{"formula": "CuO2F", "sg": "C2221, #20", "xc": "vdW-DF-C09", "volume [Å³/atom]": 10.1}
{"formula": "MnPt4Cd3", "sg": "Pmmm", "xc": "PBEsol+DMFT", "largest lasting moment of a d shell in the paramagnet [μB]": 4.102, "largest instantaneous moment of a d shell [μB]": 4.181}
{"formula": "HgZnSSe", "sg": "P63mc, #186", "xc": "WC", "remark": "doubtful: it includes the strain energy of another functional's geometry", "energy of formation [eV/atom]": -0.45}
{"formula": "Ca6W2N6O", "sg": "R-3, #148", "case": "at 3 gigapascals", "xc": "DFT (LDA)", "theoretical band gap [eV]": 1.13}
{"formula": "gold germanide Au3Ge", "sg": "Pm-3m, #221", "xc": "rMS-RPBEl", "density of states within about 0.2 eV of the Fermi level [states/eV per atom]": 0.292, "mean Fermi velocity [10⁵ m/s]": 8.989, "energy relative to the Pmmn structure [meV/atom]": 51.72}
{"formula": "Ba2SrAu3In9", "sg": "Fmm2", "xc": "MS-PBEl", "remark": "doubtful: it includes the strain energy of another functional's geometry", "energy of formation [eV/atom]": -0.55}
{"formula": "Al8C2S7O", "sg": "Cm, #8", "case": "-1.5% isotropic strain within the (010) plane", "xc": "DFT (r2SCAN)", "mean electron mass [m_e]": 0.34}
{"formula": "Cu2MgSnS2Se2", "sg": "C2, #5", "xc": "DFT (r2SCAN)", "mean electron mass [m_e]": 0.11}